## 3C-silicon carbide, Er atom occupying a C lattice site, charge state +3, off-site Er (interstitial–vacancy-like), free-carrier scattering neglected, defect concentration 1×10²⁰ cm⁻³
r2SCAN + T-matrix and Boltzmann transport results
remark: this method missed its lab check on dopants that give free carriers
mean rate of pure mass-difference scattering of phonons by defects at 2 THz: 3.1 ns⁻¹
mean rate of pure mass-difference scattering of phonons by defects at 3 THz: 34 ns⁻¹
mean rate of pure mass-difference scattering of phonons by defects at 4 THz: 480 ns⁻¹
mean rate of pure mass-difference scattering of phonons by defects at 6 THz: 160 ns⁻¹
mean rate of pure mass-difference scattering of phonons by defects at 8 THz: 69 ns⁻¹
mean rate of pure mass-difference scattering of phonons by defects at 12 THz: 78 ns⁻¹